Calculated properties

Q: What does TPSS give for tetragonal AlB$_4$N$_5$ [I$\bar{4}$m2, No. 119] (-2.25% (001) biaxial strain, out-of-plane dimension fixed)?
A: The theoretical smallest direct gap is 3.869 eV.